First-principles data

- AgSbO₂ (P2₁/m): HSE06 theoretical E_gap 2.4 eV
- ZrSi2-type HfGe₂, (100) slab, slab thickness = 3.8 Å: HSE06 (remark: doubtful) density of states within about 0.2 eV of the Fermi energy 0.300 states/eV per atom